r2SCAN ΔSCF on r2SCAN+rVV10 geometries gives a surface Hf atom (bonded to 6 O, and to O of the adsorbate; 1.3 Å below the adsorbate-free surface's top heavy atom; one of 2 alike) beside intact adsorbed Si(OEt)4 on clean m-HfO₂(1̄11) (adsorbed at a surface density of 0.76 × 10¹⁴ per cm²) (remark: its lab check passed, but had no case like this; less sure for a transition metal in a compound) a XPS chemical shift of Hf 4f7/2 from the substrate component of 0.21 eV, an initial-state Hf 4f7/2 chemical shift referenced to the substrate signal of 0.14 eV and a core-hole screening contribution to the Hf 4f7/2 BE shift relative to the substrate signal of 0.07 eV.